DFT results

| crystal | case | method | remark | result |
|---|---|---|---|---|
| lithium–scandium neutral-atom pair in isolation | spin treatment: unrestricted, state: lowest found | scalar-relativistic r2SCAN | spin-contaminated, so the true ground state's may differ | net number of unpaired electrons at 2 Å 2; net number of unpaired electrons at 2.2 Å 2; net number of unpaired electrons at 2.4 Å 2 |
| an isolated pair of neutral Co and Kr atoms | lowest electronic state found, spin-unrestricted | scalar-relativistic r2SCAN | - | net number of unpaired electrons at 1.2 Å 1; net number of unpaired electrons at 1.3 Å 1; net number of unpaired electrons at 1.4 Å 1; net number of unpaired electrons at 1.5 Å 1; net number of unpaired electrons at 1.6 Å 1; net number of unpaired electrons at 2 Å 3 |